Simulation summary

AlPt3 (#127), Zn at the Pt position (Zn_{Pt}) (site 1 of 3), 4.17% Zn-doped by PBEsol => electronic DOS in a window of about ±0.4 eV centered on the Fermi energy 0.450 states/eV per atom
BiRuO3 (R3c), Sn substituting for Bi, 1 in 6 by r2SCAN (remark: doubtful) => electronic DOS in a window of about ±0.4 eV centered on the Fermi energy 0.557 states/eV per atom
Ag4MgSc3 (#229) by PBE (remark: doubtful: the average over energy may be far from the value at the Fermi level itself, and can even change the other way) => electronic DOS in a window of about ±0.4 eV centered on the Fermi energy 0.870 states/eV per atom
Ta2Co (I4/mcm), Fe substituting for Co, under -1% of biaxial strain in the (001) plane, 25% Fe by PBE => electronic DOS in a window of about ±0.4 eV centered on the Fermi energy 0.982 states/eV per atom